When Hg2I2ClF in Cm is calculated with rev-vdW-DF2, the formation energy per atom is -0.64 eV atom⁻¹. We ran r2SCAN on Ba4Ag3Si20 in Pm-3n and found that its mean atomic volume is 21.5 Å^3/atom.